DFT results

PET-MAD-S 1.6 (machine-learned potential) run on MoVC2 [Pmma, no. 51] finished: G_VRH = 214.6 GPa, E_VRH = 505.7 GPa
DFT (PBE) run on AlTaO4 [Cmmm] finished: G_VRH = 120.1 GPa, E_VRH = 302.8 GPa
SevenNet-l3i5 (machine-learned potential) run on Yb3SnO [Pm-3m, no. 221] finished: G_VRH = 38.28 GPa, E_VRH = 96.38 GPa, elastic constant C11 = 117.6 GPa, elastic constant C12 = 41.11 GPa, elastic constant C44 = 38.30 GPa
SevenNet-0 (machine-learned potential) run on Cs2Cd2Br3F3 [R-3m, no. 166] finished: G_VRH = 14.58 GPa, E_VRH = 38.35 GPa, elastic constant C11 = 58.17 GPa, elastic constant C12 = 26.87 GPa, elastic constant C13 = 23.03 GPa, elastic constant C33 = 51.08 GPa
PET-OMat-S (machine-learned potential) run on Al3AsSb2 [Cm, no. 8] finished: G_VRH = 30.91 GPa, E_VRH = 77.78 GPa, maximum phonon frequency at Γ (simulation cell) = 335.6 1/cm, total energy with respect to the Imm2-ordered phase = 7.207 meV per atom, νH = 0.258, HV (empirical estimate) = 4.667 GPa
PET-OMat-S (machine-learned potential) run on Ga4P2AsSb [Amm2], on the lattice of In4P2AsSb finished: G_VRH = 26.89 GPa, E_VRH = 52.86 GPa, νH = -0.017, longitudinal sound speed in the polycrystalline material = 3.750 km/s, speed of sound (shear waves, polycrystal) = 2.674 km/s, Debye temperature ΘD from the average sound velocity = 278.5 K
SevenNet-l3i5 (machine-learned potential) run on ScIn2GaO6 [R3, no. 146] finished: G_VRH = 65.48 GPa, E_VRH = 173.5 GPa, elastic constant C11 = 278.8 GPa, elastic constant C12 = 142.7 GPa, elastic constant C13 = 108.3 GPa, elastic constant C33 = 226.0 GPa
PET-MAD-S 1.6 (machine-learned potential) run on rock-salt ScN [Fm-3m], on the lattice of HfN finished: G_VRH = 154.9 GPa, E_VRH = 356.6 GPa, elastic constant C11 = 354.7 GPa, elastic constant C12 = 78.16 GPa, elastic constant C44 = 167.1 GPa, νH = 0.151